Crystal	Space group	Method	Remark	Result
AlIrNiMn	#216	DFT (r2SCAN)	-	maximum magnetic moment on an individual atom 3.71 μB; net magnetization 1.11 T; spin polarization ratio at the Fermi energy (absolute value) 56 %; FM stabilisation energy against the most favourable competing order 60 meV per magnetic atom
MnNaCs2Br6	#12	r2SCAN+U	the magnetic order is undecided	maximum magnetic moment on an individual atom 4.07 μB; net magnetization 0.14 T; FM stabilisation energy against the most favourable competing order 0.0 meV per magnetic atom
GaNiMn	#129	DFT (r2SCAN)	-	maximum magnetic moment on an individual atom 3.86 μB; net magnetization 0.00 T; spin polarization ratio at the Fermi energy (absolute value) 0.0 %; FM stabilisation energy against the most favourable competing order -19 meV per magnetic atom
SnMnCa	#129	DFT (PBE)	-	maximum magnetic moment on an individual atom 3.66 μB; net magnetization 0.00 T; spin polarization ratio at the Fermi energy (absolute value) 0.0 %; FM stabilisation energy against the most favourable competing order -222 meV per magnetic atom